First-principles data

r2SCAN on r2SCAN+rVV10 geometries run on (101) surface of α-cristobalite SiO₂ with a single-silanol density of 4.9 nm⁻², adsorbed product of the step O-H* + Mo(NtBu)2(NMe2)2 → O-Mo(NtBu)2(NMe2)* + HNMe2, coverage 0.61 per nm² (remark: the product may have lower forms) finished: ΔE_vac relative to the adsorbate-free surface = -0.70 eV